Calculated properties

Calculations on W2Co3Al3 (space group P4mm) with r²SCAN yield a theoretical density of 9.974 g/cm^3, a ⟨dNN⟩ of 2.505 Å, an a of 3.750 Å, a cell length c of 7.405 Å and a mean W-site bond distance (CN = 12) of 2.651 Å.

Calculations on La4Sc2O (space group I4/mmm) with r²SCAN yield a theoretical density of 5.069 g/cm^3, a ⟨dNN⟩ of 2.797 Å, an a of 5.034 Å, a cell length c of 17.10 Å and a mean Sc-site bond distance (CN = 9) of 3.538 Å.

With r²SCAN, we obtain for MgSc2HfO6 (space group P-6m2) a theoretical density of 5.347 g/cm^3, a ⟨dNN⟩ of 2.004 Å, an a of 3.477 Å, a cell length c of 11.53 Å and a mean Mg-site bond distance (CN = 3) of 1.989 Å.

When FeTiO3 (ilmenite, R-3) is measured, the density is 4.79 g/cm³ (given as relative density). Calculations on perovskite ferrous titanate with r²SCAN (remark: not the ground state) yield a theoretical density of 5.016 g/cm^3, a ⟨dNN⟩ of 1.973 Å, an a of 5.199 Å, a b lattice parameter of 7.457 Å, a cell length c of 5.183 Å and a mean Fe-site bond distance (CN = 8) of 2.345 Å.